When SiH2OCH3 adsorbed on Si-terminated TaSi2(10-12) is calculated with optB88-vdW//rev-vdW-DF2 (remark: the same calculation in rev-vdW-DF2 missed its lab check; the surface itself rearranges), the ΔE_form (ref. CH4(g), H2O(g), SiH4(g), H2(g)) is -0.87 eV.
When thermal ALD of RuSi on Ru/Si-terminated CsCl-type RuSi(110) from Ru(acac)2(CO)2, then SiH4, then H2 (doses: 10 Pa for 2 s then 100 Pa for 10 s then 100 Pa for 10 s, with 5 s purges, acac: acetylacetonate) is calculated with a mean-field microkinetic model on rev-vdW-DF2 (worse than guessing on published processes) (remark: this model missed its lab check; the model has no sink for the precursor's carbon, so any that stays limits growth; saturation is unsure, as dense layers rebuild the surface; no growth of RuSi, with solid SiO2 favoured; that may be false, as this functional puts deposition too far uphill), the net Ru atom uptake per ALD cycle at 100 °C is 0.00 atoms/nm², the net Si atom uptake per ALD cycle at 100 °C is 0.00 atoms/nm², the net Ru atom uptake per ALD cycle at 200 °C is 0.012 atoms/nm² and the net Si atom uptake per ALD cycle at 200 °C is 0.019 atoms/nm².